Computed values

formula	symmetry	case	method	total energy per atom referenced to zero strain [meV per atom]	uniaxial stress (tension positive) [GPa]
trigonal ordered Ga<sub>0.5</sub>Al<sub>0.5</sub>Bi	#156	[0001] axis strained uniaxially by -2.4%	PBE	4.483	-1.741